Calculated properties

* bare (110) face of RuAl, intact adsorbed MeNH2, coverage 1.00 × 10¹⁴ cm⁻²: r²SCAN on r²SCAN+rVV10 geometries work function with the adsorbate 3.81 eV
* bare Cu(111) slab, reacted SnCl4 (split into Cl2Sn (on Cu) and 2 × Cl (on Cu)), coverage 1.14 × 10¹⁴ cm⁻²: r²SCAN on r²SCAN+rVV10 geometries (remark: other products may be lower) work function with the adsorbate 4.86 eV
* bare Ru(0001) slab, adsorbed product of the step aniline → NHPh* + H* (aniline dissociates at a bond to H), coverage 0.99 × 10¹⁴ cm⁻²: r²SCAN on r²SCAN+rVV10 geometries (remark: the product may have lower forms) work function with the adsorbate 4.14 eV
* clean NiSi(010) (Pnma setting, b the shortest axis), reacted AsH3 (split into AsH (on Ni and Si) and 2 × H (on Si)), coverage 0.89 × 10¹⁴ cm⁻²: r²SCAN on r²SCAN+rVV10 geometries (remark: the thin slab distorts; the surface is metastable, as it has a lower form; other products may be lower) work function with the adsorbate 4.67 eV
* bare Mo(110) slab, adsorbed product of the step EtSH → SEt* + H* (EtSH dissociates at a bond to H), coverage 0.89 × 10¹⁴ cm⁻²: r²SCAN on r²SCAN+rVV10 geometries (remark: the product may have lower forms) work function with the adsorbate 3.91 eV
* bare Ir(111) slab, reacted Mo(CO)6 (split into C4MoO4 (on Ir) and 2 × CO (on Ir)), coverage 0.98 × 10¹⁴ cm⁻²: r²SCAN on r²SCAN+rVV10 geometries (remark: other products may be lower) work function with the adsorbate 5.85 eV
* bare Rh(111) slab, intact adsorbed AlMe2(OiPr), coverage 1.01 × 10¹⁴ cm⁻²: r²SCAN on r²SCAN+rVV10 geometries (remark: partly dissociated, with a bond stretched by over 18%; at best metastable, as a reacted form is lower) work function with the adsorbate 4.30 eV
* clean Si-Co-Si trilayer-terminated CoSi2(111), reacted TiCl4 (split into Cl3Ti (on Co and Si) and Cl (on Co and Si)), coverage 0.91 × 10¹⁴ cm⁻²: r²SCAN on r²SCAN+rVV10 geometries (remark: other products may be lower) work function with the adsorbate 5.34 eV